Computed values

| formula | space group | case | theory | remark | result |
|---|---|---|---|---|---|
| monoclinic In3GaSb3As | Pm, No. 6 | - | r2SCAN | doubtful: this method may have relaxed the cell to another structure than the given one | calculated band gap E_g 0.5 eV |
| (110) monoclinic Ag4Al3 surface | C2/m, No. 12 | t_film = 8.3 Å | optB86b-vdW | doubtful | near-Fermi-level density of states (DOS, window half-width ≈ 0.2 eV) 0.292 states/eV per atom |
| hexagonal ordered In0.5Ga0.5S | P63mc, No. 186 | - | HSEsol | - | calculated widest gap in the density of states around E_F 1.891 eV; calculated electronic gap between occupied and empty levels 1.891 eV |
| PdPtGe2S8 | C2/m | - | HSE06+D3 | - | cell volume per atom 19 Å^3/atom |
| (010) orthorhombic Ag7Cu3 surface | Amm2, No. 38 | t_film = 4.0 Å | PET-OMAD-S (machine-learned potential) | - | surface energy 1.3 J m-2 |
| (001) orthorhombic perovskite scandium chromite surface | - | t_film = 10.0 Å | rigid-ion Morse (force field) | not the ground state | surface energy 2.5 J m-2 |
| (11-20) hexagonal Cr2MoVN4 surface | P-6m2, No. 187 | t_film = 4.1 Å | PBEsol | doubtful | near-Fermi-level density of states (DOS, window half-width ≈ 0.2 eV) 0.744 states/eV per atom; near-E_F spin polarization -16.70 %; highest spin magnetic moment among all atomic sites 0.901 μB |
| Nb8V2Mo | C2/m | (001) surface, 10.6 Å film | PBEsol | - | near-Fermi-level density of states (DOS, window half-width ≈ 0.2 eV) 1.331 states/eV per atom |
| (100) orthorhombic Ag2HgSI2 surface | Cmc21, No. 36 | t_film = 6.8 Å | LDA | - | electron affinity (EA) 4.3 eV |
| Ag2RhBr6 | P-31m | - | r2SCAN+rVV10 | doubtful: it includes the strain energy of another functional's geometry | ΔH_f -0.6 eV per atom |
| orthorhombic PdAu4SnAs2 | Immm, No. 71 | - | LDA | doubtful: it includes the strain energy of another functional's geometry | E_mix (ref. Au5SnAs2 and Pd5SnAs2, both Immm) -5.171 meV atom⁻¹ |
| Sr2ScSbO6 | C2/m | - | M11 | - | calculated widest gap in the density of states around E_F 11.52 eV; calculated electronic gap between occupied and empty levels 11.52 eV |
| InGaAl4Sb6 | Pm | - | r2SCAN | - | a-axis length 7.636 angstrom; b lattice parameter 4.403 angstrom; c lattice constant 10.79 angstrom |
| orthorhombic KCa2BiO5 | Immm, No. 71 | - | mBEEF | doubtful: it includes the strain energy of another functional's geometry | ΔH_f -2.2 eV per atom |
| cubic zinc peroxide | - | Zn-site In, substituted fraction x = 1/16 | LDA | doubtful: it includes the strain energy of another functional's geometry | ΔE_sub 0.3 eV |
| (100) monoclinic Ti2TaAl9 surface | C2/m, No. 12 | t_film = 13.7 Å | HSE06 | - | vacuum work function 4.3 eV |